Task: estimate the GGA-PBEsol result for Rh5Ni2 intermetallic (space group No. 139) (pressurized to 6 GPa).
Answer: density of states within about 0.2 eV of the Fermi level 1.532 states/eV per atom and largest spin moment on one atom 0.004 μB

Q: What does M06-SX give for erbium copper oxide (ErCuO3) (space group No. 167) (remark: not the ground state)?
A: The net magnetic moment is 0.61 μB per atom.

Q: What does PET-OMAD-S+D3(BJ) (machine-learned potential) give for ordered Al0.5Ga0.5N (space group No. 164)?
A: The volume is 8.7 Å³ per atom.

Task: estimate the r2SCAN+SOC result for Mo4IrRhCu2 (space group P4/mmm).
Answer: density of states within about 0.2 eV of the Fermi level 1.007 states/eV per atom

Q: What does HSE give for yuanjiangite (SnAu)?
A: The elastic Debye temperature is 164.4 K.

Task: estimate the PET-OMat-S (machine-learned potential) result for Sc3CAs (space group No. 63).
Answer: volume 17.4 Å³ per atom

Task: estimate the HSE result for zinc indium tin phosphide (ZnIn2SnP4) (space group No. 25).
Answer: density 4.588 g/cm³ and mean distance to the nearest neighbour 2.468 Å

Task: estimate the LAK result for lead cadmium sulfide (PbCd3S4) (space group No. 6) (ε_biax = +2.25% in the (001) plane).
Answer: mean electron effective mass 0.32 electron masses